Task: estimate the r2SCAN result for tetragonal Ga5PtIr4 [P4/mmm, tetragonal].
Answer: mean Bader charge (Ir) -0.89 e, mean Bader charge (Pt) -0.76 e and mean Bader charge (Ga) 0.86 e

Q: What does r2SCAN give for rhombohedral IrRu2Ba3O9 [R-3m, rhombohedral]?
A: The mean Bader charge (Ba) is 1.63 e, the mean Bader charge (Ru) is 1.79 e, the mean Bader charge (Ir) is 1.53 e and the mean Bader charge (O) is -1.11 e.